Simulation summary

| Compound | Theory | Remark | Result |
|---|---|---|---|
| amorphous Zn70Zr30 oxide | r2SCAN+rVV10 | a learned potential made the glass | harmonic lattice specific heat CV at 500 K 0.557 kJ/(kg K); harmonic lattice specific heat CV at 600 K 0.572 kJ/(kg K) |
| a-Ni0.54Ti0.27Hf0.19 | DFT-r2SCAN | a learned potential made the glass | harmonic lattice specific heat CV at 100 K 0.198 kJ/(kg K); harmonic lattice specific heat CV at 150 K 0.252 kJ/(kg K); harmonic lattice specific heat CV at 200 K 0.277 kJ/(kg K); harmonic lattice specific heat CV at 250 K 0.290 kJ/(kg K); harmonic lattice specific heat CV at 300 K 0.298 kJ/(kg K); harmonic lattice specific heat CV at 400 K 0.306 kJ/(kg K) |
| melt-quenched amorphous silicon lanthanum zirconium oxynitride (La/(Si+La+Zr) = 0.31, Zr/(Si+La+Zr) = 0.19, N/(N+O) = 0.39) | r2SCAN+rVV10 | a learned potential made the glass | harmonic lattice specific heat CV at 100 K 0.178 kJ/(kg K); harmonic lattice specific heat CV at 150 K 0.268 kJ/(kg K); harmonic lattice specific heat CV at 200 K 0.340 kJ/(kg K); harmonic lattice specific heat CV at 250 K 0.397 kJ/(kg K); harmonic lattice specific heat CV at 300 K 0.443 kJ/(kg K); harmonic lattice specific heat CV at 400 K 0.508 kJ/(kg K) |
| melt-quenched amorphous hafnium magnesium oxynitride (Mg/(Hf+Mg) = 0.33, N/(N+O) = 0.13) | r2SCAN+rVV10 | a learned potential made the glass | harmonic lattice specific heat CV at 100 K 0.127 kJ/(kg K); harmonic lattice specific heat CV at 150 K 0.194 kJ/(kg K); harmonic lattice specific heat CV at 200 K 0.248 kJ/(kg K); harmonic lattice specific heat CV at 250 K 0.288 kJ/(kg K); harmonic lattice specific heat CV at 300 K 0.318 kJ/(kg K); harmonic lattice specific heat CV at 400 K 0.355 kJ/(kg K) |
| melt-quenched amorphous La0.59Ta0.31Zr0.05Te0.05O1.86 | r2SCAN+rVV10 | a learned potential made the glass | harmonic lattice specific heat CV at 100 K 0.155 kJ/(kg K); harmonic lattice specific heat CV at 150 K 0.218 kJ/(kg K); harmonic lattice specific heat CV at 200 K 0.263 kJ/(kg K); harmonic lattice specific heat CV at 250 K 0.296 kJ/(kg K); harmonic lattice specific heat CV at 300 K 0.319 kJ/(kg K); harmonic lattice specific heat CV at 400 K 0.348 kJ/(kg K) |
| amorphous Sb16Te69Se15 | r2SCAN+rVV10 | a learned potential made the glass | harmonic lattice specific heat CV at 100 K 0.176 kJ/(kg K); harmonic lattice specific heat CV at 150 K 0.192 kJ/(kg K); harmonic lattice specific heat CV at 200 K 0.199 kJ/(kg K); harmonic lattice specific heat CV at 250 K 0.202 kJ/(kg K); harmonic lattice specific heat CV at 300 K 0.204 kJ/(kg K); harmonic lattice specific heat CV at 400 K 0.206 kJ/(kg K) |
| melt-quenched amorphous Nb0.62Ti0.2W0.11Si0.07O2.42 | r2SCAN+rVV10 | a learned potential made the glass; the cells have voids | harmonic lattice specific heat CV at 500 K 0.580 kJ/(kg K); harmonic lattice specific heat CV at 600 K 0.603 kJ/(kg K) |
| amorphous Fe52Co30Hf18 | DFT-r2SCAN | a learned potential made the glass | harmonic lattice specific heat CV at 100 K 0.188 kJ/(kg K); harmonic lattice specific heat CV at 150 K 0.244 kJ/(kg K); harmonic lattice specific heat CV at 200 K 0.271 kJ/(kg K); harmonic lattice specific heat CV at 250 K 0.286 kJ/(kg K); harmonic lattice specific heat CV at 300 K 0.295 kJ/(kg K); harmonic lattice specific heat CV at 400 K 0.304 kJ/(kg K) |
| melt-quenched amorphous Se0.45Te0.4Ge0.15 | r2SCAN+rVV10 | a learned potential made the glass | harmonic lattice specific heat CV at 500 K 0.252 kJ/(kg K); harmonic lattice specific heat CV at 600 K 0.253 kJ/(kg K) |
| melt-quenched amorphous Se0.72As0.23Ge0.05 | r2SCAN+rVV10 | a learned potential made the glass | harmonic lattice specific heat CV at 500 K 0.315 kJ/(kg K); harmonic lattice specific heat CV at 600 K 0.317 kJ/(kg K) |
| amorphous C61Si25H14 at 2.290 g/cm³ | r2SCAN+rVV10 | a learned potential made the glass | harmonic lattice specific heat CV at 500 K 1.17 kJ/(kg K); harmonic lattice specific heat CV at 600 K 1.28 kJ/(kg K) |
| melt-quenched amorphous Se0.53Ge0.29Sb0.18 | r2SCAN+rVV10 | a learned potential made the glass | harmonic lattice specific heat CV at 100 K 0.212 kJ/(kg K); harmonic lattice specific heat CV at 150 K 0.249 kJ/(kg K); harmonic lattice specific heat CV at 200 K 0.267 kJ/(kg K); harmonic lattice specific heat CV at 250 K 0.276 kJ/(kg K); harmonic lattice specific heat CV at 300 K 0.281 kJ/(kg K); harmonic lattice specific heat CV at 400 K 0.287 kJ/(kg K) |
| melt-quenched amorphous Se0.54Ge0.24Te0.22 | r2SCAN+rVV10 | a learned potential made the glass | harmonic lattice specific heat CV at 100 K 0.200 kJ/(kg K); harmonic lattice specific heat CV at 150 K 0.236 kJ/(kg K); harmonic lattice specific heat CV at 200 K 0.254 kJ/(kg K); harmonic lattice specific heat CV at 250 K 0.263 kJ/(kg K); harmonic lattice specific heat CV at 300 K 0.269 kJ/(kg K); harmonic lattice specific heat CV at 400 K 0.275 kJ/(kg K) |
| amorphous Si78B14Ca8 oxynitride with 78% N | r2SCAN+rVV10 | a learned potential made the glass | harmonic lattice specific heat CV at 500 K 0.972 kJ/(kg K); harmonic lattice specific heat CV at 600 K 1.05 kJ/(kg K) |
| a-Ni0.67Si0.33 | DFT-r2SCAN | a learned potential made the glass | harmonic lattice specific heat CV at 100 K 0.243 kJ/(kg K); harmonic lattice specific heat CV at 150 K 0.342 kJ/(kg K); harmonic lattice specific heat CV at 200 K 0.400 kJ/(kg K); harmonic lattice specific heat CV at 250 K 0.434 kJ/(kg K); harmonic lattice specific heat CV at 300 K 0.456 kJ/(kg K); harmonic lattice specific heat CV at 400 K 0.479 kJ/(kg K) |
| melt-quenched amorphous As0.4Se0.35Ge0.25 | r2SCAN+rVV10 | a learned potential made the glass | harmonic lattice specific heat CV at 500 K 0.322 kJ/(kg K); harmonic lattice specific heat CV at 600 K 0.324 kJ/(kg K) |
| melt-quenched amorphous Si0.77Al0.23O1.89 | r2SCAN+rVV10 | a learned potential made the glass; the cells have voids | harmonic lattice specific heat CV at 500 K 0.979 kJ/(kg K); harmonic lattice specific heat CV at 600 K 1.04 kJ/(kg K) |
| melt-quenched amorphous Se0.57Ge0.29Sb0.14 | r2SCAN+rVV10 | a learned potential made the glass | harmonic lattice specific heat CV at 100 K 0.214 kJ/(kg K); harmonic lattice specific heat CV at 150 K 0.253 kJ/(kg K); harmonic lattice specific heat CV at 200 K 0.271 kJ/(kg K); harmonic lattice specific heat CV at 250 K 0.281 kJ/(kg K); harmonic lattice specific heat CV at 300 K 0.286 kJ/(kg K); harmonic lattice specific heat CV at 400 K 0.292 kJ/(kg K) |
| melt-quenched amorphous silicon aluminum oxynitride (Al/(Si+Al) = 0.3, N/(N+O) = 0.31) | r2SCAN+rVV10 | a learned potential made the glass | harmonic lattice specific heat CV at 500 K 0.977 kJ/(kg K); harmonic lattice specific heat CV at 600 K 1.04 kJ/(kg K) |
| melt-quenched amorphous InZnOx (In:Zn = 84:16) | r2SCAN+rVV10 | a learned potential made the glass | harmonic lattice specific heat CV at 100 K 0.173 kJ/(kg K); harmonic lattice specific heat CV at 150 K 0.248 kJ/(kg K); harmonic lattice specific heat CV at 200 K 0.304 kJ/(kg K); harmonic lattice specific heat CV at 250 K 0.345 kJ/(kg K); harmonic lattice specific heat CV at 300 K 0.373 kJ/(kg K); harmonic lattice specific heat CV at 400 K 0.407 kJ/(kg K) |
| melt-quenched amorphous S0.5Ge0.31Se0.19 | r2SCAN+rVV10 | a learned potential made the glass | harmonic lattice specific heat CV at 500 K 0.447 kJ/(kg K); harmonic lattice specific heat CV at 600 K 0.452 kJ/(kg K) |
| melt-quenched amorphous Al0.78Hf0.12Sr0.1O1.51 | r2SCAN+rVV10 | a learned potential made the glass | harmonic lattice specific heat CV at 500 K 0.702 kJ/(kg K); harmonic lattice specific heat CV at 600 K 0.736 kJ/(kg K) |
| amorphous Si63Sr21K16 oxide | r2SCAN+rVV10 | a learned potential made the glass | harmonic lattice specific heat CV at 100 K 0.284 kJ/(kg K); harmonic lattice specific heat CV at 150 K 0.402 kJ/(kg K); harmonic lattice specific heat CV at 200 K 0.495 kJ/(kg K); harmonic lattice specific heat CV at 250 K 0.569 kJ/(kg K); harmonic lattice specific heat CV at 300 K 0.630 kJ/(kg K); harmonic lattice specific heat CV at 400 K 0.721 kJ/(kg K) |
| amorphous Hf88Ba12 oxynitride with 41% N | r2SCAN+rVV10 | a learned potential made the glass | harmonic lattice specific heat CV at 500 K 0.291 kJ/(kg K); harmonic lattice specific heat CV at 600 K 0.300 kJ/(kg K) |
| melt-quenched amorphous Sn0.62Ge0.16In0.11Zn0.11O1.84 | r2SCAN+rVV10 | a learned potential made the glass | harmonic lattice specific heat CV at 500 K 0.467 kJ/(kg K); harmonic lattice specific heat CV at 600 K 0.483 kJ/(kg K) |
| melt-quenched amorphous Se0.56As0.44 | r2SCAN+rVV10 | a learned potential made the glass | harmonic lattice specific heat CV at 500 K 0.317 kJ/(kg K); harmonic lattice specific heat CV at 600 K 0.319 kJ/(kg K) |
| amorphous Zr80La20 oxide | r2SCAN+rVV10 | a learned potential made the glass | harmonic lattice specific heat CV at 100 K 0.175 kJ/(kg K); harmonic lattice specific heat CV at 150 K 0.269 kJ/(kg K); harmonic lattice specific heat CV at 200 K 0.340 kJ/(kg K); harmonic lattice specific heat CV at 250 K 0.391 kJ/(kg K); harmonic lattice specific heat CV at 300 K 0.428 kJ/(kg K); harmonic lattice specific heat CV at 400 K 0.473 kJ/(kg K) |
| melt-quenched amorphous Sn0.79Si0.21Ox | r2SCAN+rVV10 | a learned potential made the glass | harmonic lattice specific heat CV at 100 K 0.165 kJ/(kg K); harmonic lattice specific heat CV at 150 K 0.249 kJ/(kg K); harmonic lattice specific heat CV at 200 K 0.316 kJ/(kg K); harmonic lattice specific heat CV at 250 K 0.368 kJ/(kg K); harmonic lattice specific heat CV at 300 K 0.408 kJ/(kg K); harmonic lattice specific heat CV at 400 K 0.461 kJ/(kg K) |
| melt-quenched amorphous S0.8As0.12Ge0.08 | r2SCAN+rVV10 | a learned potential made the glass | harmonic lattice specific heat CV at 500 K 0.588 kJ/(kg K); harmonic lattice specific heat CV at 600 K 0.596 kJ/(kg K) |
| melt-quenched amorphous Al0.55La0.29Nb0.16O1.66 | r2SCAN+rVV10 | a learned potential made the glass | harmonic lattice specific heat CV at 500 K 0.597 kJ/(kg K); harmonic lattice specific heat CV at 600 K 0.622 kJ/(kg K) |
| amorphous Bi50Ta50 oxide | r2SCAN+rVV10 | a learned potential made the glass | harmonic lattice specific heat CV at 100 K 0.129 kJ/(kg K); harmonic lattice specific heat CV at 150 K 0.177 kJ/(kg K); harmonic lattice specific heat CV at 200 K 0.213 kJ/(kg K); harmonic lattice specific heat CV at 250 K 0.239 kJ/(kg K); harmonic lattice specific heat CV at 300 K 0.259 kJ/(kg K); harmonic lattice specific heat CV at 400 K 0.284 kJ/(kg K) |
| amorphous As15Te33S26Se26 | r2SCAN+rVV10 | a learned potential made the glass | harmonic lattice specific heat CV at 100 K 0.215 kJ/(kg K); harmonic lattice specific heat CV at 150 K 0.251 kJ/(kg K); harmonic lattice specific heat CV at 200 K 0.270 kJ/(kg K); harmonic lattice specific heat CV at 250 K 0.280 kJ/(kg K); harmonic lattice specific heat CV at 300 K 0.287 kJ/(kg K); harmonic lattice specific heat CV at 400 K 0.294 kJ/(kg K) |